Computed values

[LDA] Sc6InN7 (R-3m), +2.25% uniaxial deformation along [11-20]: calculated lowest direct bandgap = 1.079 eV
[SCAN] In2Al4Sb3As3 (Cm) (remark: doubtful: it includes the strain energy of another functional's geometry): formation energy per atom = -0.33 eV atom⁻¹
[PBE+U] Cs3V2F9 (P63/mmc): unit cell dimension a = 6.450 angstrom, lattice constant c = 15.51 angstrom
[MACE-MPA-0 (machine-learned potential)] ScIn2GaO6 (R3), (0001) biaxial strain, ε = +1.5%: strain energy = 5.418 meV atom⁻¹, average in-plane normal stress (+ tensile, − compressive) = 4.789 GPa
[PBE] HgSnCO (R3m): volume per atom = 17.2 Å³ per atom
[PBE+U] Li2V3SbO8 (R-3m): magnetic moment = 0.00 μ_B/atom
[LDA] HgZnSe2 (P3m1), (10-10) biaxial strain, ε = -0.8%: strain energy = 0.885 meV atom⁻¹, average in-plane normal stress (+ tensile, − compressive) = -0.734 GPa
[PBEsol] LiScTe2 (R-3m): harmonic average of the effective mass of holes over crystal directions = 0.262 m₀